Compound; System; Theory; Remark; Result
glassy InGaZnO₄; "O atom (bonded to 1 Ga and 3 Zn; 3.22 Å from the defect) at interstitial H (charge +1; as a hydroxyl; nearest metals Ga at 2.3 Å, Zn at 2.4 Å, Zn at 2.6 Å, In at 2.8 Å and In at 2.8 Å)"; HSE06 on r2SCAN geometries; "such values missed their lab check; a learned potential made the glass; includes a lasting rearrangement of the glass"; nuclear quadrupole coupling constant C_Q of ¹⁷O -3.98 MHz
glassy In₂O₃; "O atom (bonded to 4 In; 2.87 Å from the defect) at an O vacancy holding two H (charge 0; as two H on metals; the missing O was bonded to 4 In; nearest metals In at 2.0 Å, In at 2.1 Å, In at 2.9 Å, In at 3.2 Å and In at 3.6 Å)"; HSE06 on r2SCAN geometries; "such values missed their lab check; a learned potential made the glass; the structure isn't a minimum in HSE06"; nuclear quadrupole coupling constant C_Q of ¹⁷O 2.26 MHz
non-crystalline In–Ga–Zn oxide with [In]:[Ga]:[Zn] = 3:1:2; "O atom (neighbours Zn at 1.97 Å (which has 5 O), In at 2.10 Å (5 O), In at 2.18 Å (5 O), In at 2.27 Å (5 O); 2.55 Å from the defect) at an O vacancy holding one H (charge +1; as H on metal; the missing O was bonded to 4 In; nearest metals In at 2.1 Å, In at 2.3 Å, In at 2.3 Å, In at 2.5 Å and Ga at 3.5 Å)"; r2SCAN; "such values missed their lab check; a learned potential made the glass; the sign means little, as η is near 1"; "nuclear quadrupole coupling constant C_Q of ¹⁷O 3.21 MHz; EFG asymmetry parameter η 0.90"
amorphous Ga-Zn-O with Ga:Zn = 2:1; "O atom (bonded to 2 Ga and 1 Zn; 3.13 Å from the defect) at an O vacancy holding one H (charge +1; as H on metal; the missing O was bonded to 2 Ga and 1 Zn; nearest metals Ga at 1.8 Å, Zn at 2.0 Å, Ga at 2.5 Å, Zn at 3.1 Å and Ga at 3.3 Å)"; LAK on r2SCAN geometries; "such values missed their lab check; a learned potential made the glass"; nuclear quadrupole coupling constant C_Q of ¹⁷O 5.00 MHz
amorphous In-Ga-O with In:Ga = 3:1; "O atom (bonded to 3 Ga; 2.76 Å from the defect) at interstitial H (charge -1; as H on metal; nearest metals In at 1.8 Å, In at 2.0 Å, Ga at 3.3 Å, Ga at 3.4 Å and Ga at 3.5 Å)"; HSE06 on r2SCAN geometries; "such values missed their lab check; a learned potential made the glass; usually not the lowest form at this charge; includes a lasting rearrangement of the glass"; nuclear quadrupole coupling constant C_Q of ¹⁷O 5.45 MHz
amorphous In-Zn-O with In:Zn = 5:1; "O atom (bonded to 3 In; 2.98 Å from the defect) at an O vacancy holding one H (charge -1; as H on metal; the missing O was bonded to 3 In; nearest metals In at 1.9 Å, In at 2.0 Å, In at 2.4 Å, In at 2.7 Å and Zn at 4.0 Å)"; r2SCAN; "such values missed their lab check; a learned potential made the glass; the structure isn't a minimum in HSE06; it may ionize in a larger cell; metals trap two of the electrons, and in HSE06 such forms are almost never as stable as charge +1; the sign means little, as η is near 1"; "nuclear quadrupole coupling constant C_Q of ¹⁷O 4.26 MHz; EFG asymmetry parameter η 0.98"
amorphous In-Zn-O with In:Zn = 1:3; "O atom (bonded to 1 In and 3 Zn; 3.22 Å from the defect) at an O vacancy holding two H (charge 0; as two H on metals; the missing O was bonded to 1 In and 3 Zn; nearest metals Zn at 1.9 Å, Zn at 2.1 Å, Zn at 2.2 Å, In at 2.3 Å and Zn at 3.0 Å)"; r2SCAN; "such values missed their lab check; a learned potential made the glass"; "nuclear quadrupole coupling constant C_Q of ¹⁷O -0.84 MHz; EFG asymmetry parameter η 0.51"
non-crystalline In–Ga–Zn oxide with [In]:[Ga]:[Zn] = 1:3:2; "O atom (bonded to 2 Ga and 1 Zn; 3.06 Å from the defect) at interstitial H (charge +1; as a hydroxyl; nearest metals Ga at 2.3 Å, Zn at 2.4 Å, Ga at 3.3 Å, Zn at 3.3 Å and Zn at 3.4 Å)"; r2SCAN; "such values missed their lab check; a learned potential made the glass"; "nuclear quadrupole coupling constant C_Q of ¹⁷O 5.86 MHz; EFG asymmetry parameter η 0.64"
amorphous Ga2O3; "O atom (bonded to 3 Ga; 3.84 Å from the defect) at interstitial H (charge -1; as a hydroxyl; nearest metals Ga at 2.4 Å, Ga at 2.7 Å, Ga at 3.6 Å, Ga at 3.7 Å and Ga at 3.7 Å)"; LAK on r2SCAN geometries; "such values missed their lab check; a learned potential made the glass; metals trap two of the electrons, and in HSE06 such forms are almost never as stable as charge +1"; nuclear quadrupole coupling constant C_Q of ¹⁷O 4.97 MHz
amorphous In-Ga oxide (In:Ga = 1:1); "O atom (bonded to 1 In and 2 Ga; 3.13 Å from the defect) at an O vacancy holding one H (charge +1; as H on metal; the missing O was bonded to 2 In and 1 Ga; nearest metals Ga at 1.7 Å, In at 2.1 Å, In at 2.8 Å, Ga at 3.1 Å and Ga at 3.2 Å)"; HSE06 on r2SCAN geometries; "such values missed their lab check; a learned potential made the glass"; nuclear quadrupole coupling constant C_Q of ¹⁷O 4.60 MHz
non-crystalline In–Ga–Zn oxide with [In]:[Ga]:[Zn] = 4:2:3; O atom (bonded to 4 In at 2.17 to 2.35 Å), defect-free, melt-quenched sample 2; r2SCAN with semicore states; "such values missed their lab check; a learned potential made the glass; the sign means little, as η is near 1"; nuclear quadrupole coupling constant C_Q of ¹⁷O -2.73 MHz
non-crystalline In–Ga–Zn oxide with [In]:[Ga]:[Zn] = 5:1:6; "O atom (bonded to 1 In and 3 Zn; 3.12 Å from the defect) at an O vacancy holding one H (charge +1; as H on metal; the missing O was bonded to 1 In, 1 Ga and 2 Zn; nearest metals Zn at 1.9 Å, In at 2.0 Å, Ga at 2.9 Å, Zn at 3.5 Å and Zn at 3.6 Å)"; LAK on r2SCAN geometries; "such values missed their lab check; a learned potential made the glass; includes a lasting rearrangement of the glass"; nuclear quadrupole coupling constant C_Q of ¹⁷O -1.23 MHz
non-crystalline In–Ga–Zn oxide with [In]:[Ga]:[Zn] = 1:4:1; "O atom (bonded to 3 Ga; 1.70 Å from the defect) at interstitial H (charge -1; as a hydroxyl; nearest metals Ga at 2.4 Å, In at 2.4 Å, Ga at 2.6 Å, Ga at 2.7 Å and Ga at 3.3 Å)"; HSE06 on r2SCAN geometries; "such values missed their lab check; a learned potential made the glass; metals trap two of the electrons, and in HSE06 such forms are almost never as stable as charge +1; includes a lasting rearrangement of the glass; the sign means little, as η is near 1"; nuclear quadrupole coupling constant C_Q of ¹⁷O 2.48 MHz
amorphous In-Zn-O with In:Zn = 1:5; O atom (bonded to 4 Zn at 1.90 to 2.02 Å), defect-free, melt-quenched sample 2; r2SCAN; "such values missed their lab check; a learned potential made the glass"; "nuclear quadrupole coupling constant C_Q of ¹⁷O 2.21 MHz; EFG asymmetry parameter η 0.42"
amorphous In-Ga-Zn oxide (In:Ga:Zn = 1:1:2); "O atom (of a hydroxyl; neighbours Ga at 2.04 Å (which has 5 O), Zn at 2.12 Å (4 O), Zn at 2.16 Å (4 O); H at 0.969 Å; 0.97 Å from the defect) at interstitial H (charge -1; as a hydroxyl; nearest metals Ga at 2.3 Å, Zn at 2.4 Å, Zn at 2.5 Å, Zn at 2.5 Å and In at 3.1 Å)"; r2SCAN; "such values missed their lab check; a learned potential made the glass; it may ionize in a larger cell; metals trap two of the electrons, and in HSE06 such forms are almost never as stable as charge +1"; "nuclear quadrupole coupling constant C_Q of ¹⁷O -5.87 MHz; EFG asymmetry parameter η 0.25"
non-crystalline In–Ga–Zn oxide with [In]:[Ga]:[Zn] = 4:1:1; O atom (bonded to 3 In and 1 Zn at 2.14 to 2.19 Å) (the higher in coupling of 2 such), defect-free, melt-quenched sample 2; r2SCAN; "such values missed their lab check; a learned potential made the glass"; "nuclear quadrupole coupling constant C_Q of ¹⁷O 3.34 MHz; EFG asymmetry parameter η 0.33"
amorphous In-Ga-Zn oxide (In:Ga:Zn = 2:1:1); O atom (bonded to 2 In, 1 Ga and 1 Zn at 2.02 to 2.22 Å), defect-free, quenched sample 4; HSE06 on r2SCAN geometries; "such values missed their lab check; a learned potential made the glass"; nuclear quadrupole coupling constant C_Q of ¹⁷O -1.39 MHz
amorphous In-Ga-Zn oxide (In:Ga:Zn = 2:2:1); "O atom (bonded to 1 In and 2 Ga; 3.32 Å from the defect) at interstitial H (charge +1; as a hydroxyl; nearest metals In at 2.4 Å, In at 2.6 Å, Ga at 2.7 Å, In at 3.1 Å and In at 3.3 Å)"; LAK on r2SCAN geometries; "such values missed their lab check; a learned potential made the glass; includes a lasting rearrangement of the glass"; nuclear quadrupole coupling constant C_Q of ¹⁷O 3.57 MHz
amorphous Ga-Zn-O with Ga:Zn = 1:2; "O atom (bonded to 1 Ga and 2 Zn; 3.14 Å from the defect) at interstitial H (charge +1; as a hydroxyl; nearest metals Ga at 2.4 Å, Zn at 2.5 Å, Zn at 2.5 Å, Zn at 2.6 Å and Zn at 2.8 Å)"; LAK on r2SCAN geometries; "such values missed their lab check; a learned potential made the glass; includes a lasting rearrangement of the glass"; nuclear quadrupole coupling constant C_Q of ¹⁷O 4.33 MHz
amorphous In-Ga-O with In:Ga = 1:2; "O atom (bonded to 1 In and 2 Ga; 3.95 Å from the defect) at interstitial H (charge -1; as H on metal; nearest metals In at 1.9 Å, In at 1.9 Å, Ga at 2.7 Å, Ga at 2.8 Å and Ga at 3.3 Å)"; LAK on r2SCAN geometries; "such values missed their lab check; a learned potential made the glass; usually not the lowest form at this charge"; nuclear quadrupole coupling constant C_Q of ¹⁷O 4.05 MHz
amorphous In-Ga-Zn oxide (In:Ga:Zn = 10:1:1); "O atom (bonded to 2 In and 1 Zn; 2.80 Å from the defect) at an O vacancy holding one H (charge +1; as H on metal; the missing O was bonded to 3 In; nearest metals In at 2.1 Å, In at 2.3 Å, In at 2.4 Å, In at 2.9 Å and Zn at 3.2 Å)"; HSE06 on r2SCAN geometries; "such values missed their lab check; a learned potential made the glass"; nuclear quadrupole coupling constant C_Q of ¹⁷O 4.82 MHz
non-crystalline In–Ga–Zn oxide with [In]:[Ga]:[Zn] = 2:1:3; "O atom (of a hydroxyl; neighbours In at 2.11 Å (which has 5 O), In at 2.25 Å (6 O); H at 0.980 Å; 0.98 Å from the defect) at interstitial H (charge -1; as a hydroxyl; nearest metals In at 2.5 Å, Zn at 2.7 Å, In at 2.8 Å, In at 2.8 Å and In at 3.1 Å)"; r2SCAN; "such values missed their lab check; a learned potential made the glass; it may ionize in a larger cell; metals trap two of the electrons, and in HSE06 such forms are almost never as stable as charge +1; includes a lasting rearrangement of the glass"; "nuclear quadrupole coupling constant C_Q of ¹⁷O -5.85 MHz; EFG asymmetry parameter η 0.55"
amorphous In-Ga-Zn oxide (In:Ga:Zn = 5:1:3); "O atom (bonded to 3 In and 1 Zn; 3.37 Å from the defect) at interstitial H (charge -1; as a hydroxyl; nearest metals Zn at 2.7 Å, In at 2.8 Å, In at 2.8 Å, In at 2.8 Å and Zn at 2.9 Å)"; LAK on r2SCAN geometries; "such values missed their lab check; a learned potential made the glass; it may ionize in a larger cell; metals trap two of the electrons, and in HSE06 such forms are almost never as stable as charge +1; includes a lasting rearrangement of the glass"; nuclear quadrupole coupling constant C_Q of ¹⁷O 2.66 MHz